Cd2HgS2Te (P3m1)
functional: PBE+D3(BJ)
calculated energy of the lowest unoccupied state relative to the highest occupied state: 0.000 eV

ε-GaSe, 2D slab, thickness 1 layer
functional: LDA
remark: doubtful: it includes the strain energy of another functional's geometry
heat of formation: -0.50 eV/atom

rhombohedral B4C (R-3m), Si substituting for B (next to 5 B and 1 C), 2.08% Si
functional: PBEsol
remark: doubtful: the moment doesn't fit the electron count, so bands are partly filled on this k-mesh
total spin moment per cell: 0.849 μB
maximum local spin moment: 0.122 μB

HfZr2N3 (C2/m)
functional: PBEsol
minimum distance between any two atoms: 2.238 Å

FeCo4 (I4/mmm), (110) surface, 5.2 Å film
functional: MACE-MPA-0 (machine-learned potential)
surface energy γ: 2.42 J/m2

CsC8 (10-10) (P6/mmm), 12.9 Å thick layer
functional: PET-OMat-S (machine-learned potential)
surface energy γ: 2.35 J/m2

AlInO3 (R3c)
functional: r2SCAN
average electron effective mass: 0.31 m₀

ordered Si0.5Sn0.5 (P3m1), neutral Si-on-Sn antisite defect, supercell of 36 atoms, under silicon-rich conditions
functional: PBE
remark: doubtful
energy of formation: 0.36 eV

SrCaTi2O6 (I-42m), (100) surface, 10.8 Å film
functional: r2SCAN
surface energy γ: 1.10 J/m2

Hf3CN2 (P2/m), S at the N position (site 1 of 3), site fraction 1/8
functional: MACE-MPA-0 (machine-learned potential)
substitutional energy: 2.36 eV

chalcopyrite MgSnAs2 (110), 4.3 Å thick layer
functional: LDA
E_vac − E_CBM: 4.30 eV

Cu7Zn (P2/m), Fe at the Cu position (site 1 of 5), site fraction 1/28
functional: PBEsol
DOS near EF (about ±0.4 eV): 0.365 states/eV per atom
spin polarisation near the Fermi level: -14.28 %
total spin moment per cell: 2.248 μB
maximum local spin moment: 2.301 μB

PdNiGeSi (100) (Pmn2_1), 5.2 Å thick layer
functional: PBE
DOS near EF (about ±0.2 eV): 0.425 states/eV per atom

Sn2GeSi (R3m), (11-20) surface, 6.4 Å film, hydrogen-capped
functional: LDA
remark: doubtful: it includes the strain energy of another functional's geometry
excess energy per unit surface area vs. the bulk and free H2 molecules: 0.199 J/m2

TaNbB2 (Amm2), (010) surface, 9.8 Å film
functional: PBEsol
calculated E_gap: 0.00 eV

MnCoAs (Pmm2)
functional: PBEsol
remark: doubtful
heat of formation: -0.19 eV/atom

ordered Hf0.5Zr0.5Se2 (C2/m), 2D slab, 2-layer-thick film
functional: optB88-vdW
E_vac − E_CBM: 5.37 eV

Sr2TaTiO6 (Fm-3m)
functional: SevenNet-0 (machine-learned potential)
Debye temperature derived from elastic moduli: 496.6 K

CoCuGe2 (100) (Pmn2_1), 8.7 Å thick layer
functional: PBEsol
surface energy γ: 1.58 J/m2

InBi (100) (P4/nmm), 14.7 Å thick layer
functional: PBEsol
average nearest-neighbour interatomic distance: 3.077 Å
slab thickness d between the centres of the outermost atoms: 12.01 Å
minimum distance between any two atoms: 3.040 Å

CdSiCS (11-20) (P3m1), 8.3 Å thick layer
functional: AM05
calculated minimum direct band gap: 0.857 eV

Ta2O5 (010) (Cmmm), 19.5 Å thick layer
functional: r2SCAN
calculated E_gap: 1.33 eV
expt.: Ta2O5 (phase not stated): band gap = 4.0 eV (n-type)

4H hexagonal Ag (0001), 16.4 Å thick layer
functional: r2SCAN+D3(BJ)
remark: doubtful: it includes the strain energy of another functional's geometry
surface energy γ: 1.27 J/m2
expt.: Ag (Fm-3m): mean surface energy = 1.14 J/m² (crystal-vapour)

WHfSe2Te2 (P-6m2), Bi at the Te position, site fraction 1/8
functional: r2SCAN+D3(BJ)
remark: doubtful: the cell's symmetry or starting geometry may have kept it from a lower structure
lattice parameter along the a axis: 3.402 Å
lattice parameter c: 14.38 Å
⟨dNN⟩ (dopant site, 3-fold coordination): 3.090 Å
volume change per atom: -3.038 %

La3SeS2 (Immm)
functional: PET-OMAD-S (machine-learned potential)
compression modulus: 62 GPa

H4NF (P6_3mc), C at the N position, site fraction 1/6
functional: WC
total spin moment per cell: 1 μB
maximum local spin moment: 0.489 μB

InSn (110) (P4/mmm), 7.0 Å thick layer
functional: r2SCAN
DOS near EF (about ±0.2 eV): 0.435 states/eV per atom

GeSi2 (C2/m), neutral H interstitial, 36-atom cell
functional: PBEsol
maximum host-atom displacement Δr_max: 0.501 Å

TaRuCoAl (110) (P4mm), 8.8 Å thick layer
functional: revPBE
remark: doubtful
DOS near EF (about ±0.2 eV): 0.452 states/eV per atom

Ba2ScTaO6 (Amm2), neutral Cu interstitial, 30-atom host supercell
functional: PBE
remark: doubtful
total spin moment per cell: 0.110 μB
maximum local spin moment: 0.026 μB

NiPt (11-20) (R-3m), 6.7 Å thick layer
functional: LDA
workfunction: 5.17 eV

YInCl2 (R3m), 2D slab, 3-layer-thick film
functional: PBE+D3(BJ)
cleavage energy: 0.26 J/m2